a-InGaZnO4 obtained at a quenching rate of 270 K ps⁻¹, Zn atom (neighbours O at 1.92, 1.96 and 1.97 Å; H at 1.78 Å; nearest metal Ga at 2.97 Å; 1.78 Å from the defect) at an O vacancy holding one H (charge +1; as H on metal; the missing O was bonded to 2 In and 2 Zn; nearest metals Zn at 2.0 Å, Zn at 2.0 Å, In at 2.1 Å, Zn at 3.2 Å and Ga at 3.3 Å); LAK ΔSCF on r2SCAN geometries (remark: not checked against measurements; a learned potential made the glass; includes a lasting rearrangement of the glass; without the cell's charged background, about 0.2 eV higher per unit of positive charge); Zn 2p core-level binding energy shift relative to the Zn average in the defect-free film: -0.09 eV